Computed values

crystal	symmetry	case	theory	result
ilmenite MgSnO3	-	gap: HSE06, wavelength: 589, thickness: 500	r2SCAN with independent particles and HSE06's gap	spread in the absorption edge across light polarizations 0.01 eV; abs. coeff. (589 nm) 0.00 per μm; photovoltaic efficiency limit for an absorber thickness of 500 nm 0.0 %; high-frequency dielectric constant ε_∞ in the independent-particle approximation 3.40; Abbe no. 41.5
Na2SiOS2	Cmc21	-	HSE06+D3	enthalpy of formation -1.7 eV atom⁻¹
orthorhombic MgSiN2	Pna21	-	the Bethe-Salpeter equation (on r2SCAN's bands)	BSE binding energy of the lowest singlet exciton 0.366 eV; energy of the first non-dark singlet exciton relative to the lowest singlet 130 meV; E(first bright exciton) − E(S_1) 130 meV
YAlN2	Pna21	-	HSE06	theoretical energy gap 3.5 eV